Simulation summary

SevenNet-0+D3(BJ) (machine-learned potential) predicts that a two-dimensional (2D) nanosheet of Sb₄STe₅ in Cm, #8 (3-layer slab) has an energy of cleavage of 0.42 J/m².

r²SCAN+rVV10 predicts that the (100) surface of Pd3Zn2O8 in C2/m (9.4 Å film) has an ionization energy of 7.13 eV.

PBEsol predicts that a (0001) film of Ca4Pt2Pd (about 8 Å thick (on the ordered crystal's own axes), with Mg for the outermost Ca) has a mean nearest-neighbour distance of 2.794 angstrom, a thickness between the outermost atoms of 5.276 angstrom and a shortest interatomic distance between a substituted site and the remainder of the film of 2.638 angstrom.

mBEEF gives a neutral Cu interstitial in SnGeSi14 in Cm (48-atom cell, from the pure elements) (remark: doubtful: it includes the strain energy of another functional's geometry) an E_f of 1.55 eV.

PBEsol predicts that Co₆CrMnSc₄ in C2/m, #12 has a mean bond length at the Mn site for 8-fold coordination of 2.590 angstrom and a mean bond length at the Cr site for 8-fold coordination of 2.553 angstrom.

PBEsol predicts that neutral Oᵢ in RuScSr₂O₆ in C2/m, #12 (30-site supercell) (remark: not the ground state; doubtful: the moment doesn't fit the electron count, so bands are partly filled on this k-mesh) has a near-Fermi-level density of states (DOS, window half-width ≈ 0.4 eV) of 0.250 states/eV per atom, a spin polarisation of the electronic states near the Fermi level of 31.11 %, a net spin magnetisation per cell of 8.618 Bohr magnetons and a largest on-site spin moment of 1.529 Bohr magnetons.

HSE06 gives neutral V_Ge (site 11 of 11) in SnGe₁₁Si₄ in P1, #1 (32-site supercell) a near-Fermi-level density of states (DOS, window half-width ≈ 0.4 eV) of 0.153 states/eV per atom.

HSEsol gives neutral V_Y in a sheet of YBr₃ (yttrium tribromide) (32-site supercell) a conduction band minimum below the vacuum level of 5.85 eV.

LDA predicts that the (10-11) face of Sn₄Cu₂Pd in R-3m, #166 (slab thickness = 3.7 Å) has a surface formation energy of 0.94 J/m².

r2SCAN gives Ga₄InP₂As₃ in I-4m2, #119 a calculated widest band gap in the vicinity of the Fermi level of 1.090 eV and a calculated energy of the lowest unoccupied state relative to the highest occupied state of 1.090 eV.

HSE06 predicts that the (0 1 0) face of BiY₃Te₂ in C2/m, #12 (slab thickness = 13.0 Å) (remark: doubtful: it includes the strain energy of another functional's geometry) has a surface formation energy of 0.71 J/m².

r²SCAN+SOC gives the (0 0 1) face of Mo₄W₂TaTi₂ in C2/m, #12 (slab thickness = 13.4 Å) a calculated electronic band gap of 0.00 eV.

r2SCAN gives neutral V_N (next to 3 Al and 1 Y) in Al₆GaYN₈ in P-42m, #111 (32-site supercell) (remark: doubtful) a net spin magnetisation per cell of 1 Bohr magnetons.

HSE06 predicts that a neutral B interstitial in Pd7B3 in P63mc (40-atom cell) has a near-Fermi-level density of states (DOS, window half-width ≈ 0.4 eV) of 0.261 states/eV per atom.

PET-OMat-S (machine-learned potential) gives Zn_Ir in IrMo₃ in Pm-3n, #223 (substitution level 1/8) a substitutional energy of 0.61 eV.

OFR2 gives AuVHf₂C in P4/mmm, #123 a near-Fermi-level density of states (DOS, window half-width ≈ 0.4 eV) of 0.440 states/eV per atom, a spin polarisation of the electronic states near the Fermi level of -0.34 % and a largest on-site spin moment of 1.085 Bohr magnetons.